DFT results

When SnGeBr<sub>8</sub> [#216] (carriers: electrons) is calculated with full matrix elements in PBEsol, on HSE06's bands, the electron mobility from full matrix elements is 77 cm²/(V s).